Simulation summary

[optB88-vdW] HfZrSe4, sheet: E_vac − E_VBM = 5.81 eV
[PBE+D3(BJ)] monoclinic ordered WS1.5Se0.5 (Cm, no. 8), two-dimensional structure, 2 layers (remark: doubtful): E_vac − E_VBM = 5.51 eV
[DFT-PBE] ordered Cd0.5Hg0.5Te, (11-20) slab, about 9 Å thick ({110} on the underlying cubic axes): E_vac − E_VBM = 5.05 eV
[DFT-PBE] trigonal Ga2AlP2As (P3m1, no. 156), (11-20) facet, 4.0 Å film: E_vac − E_VBM = 5.59 eV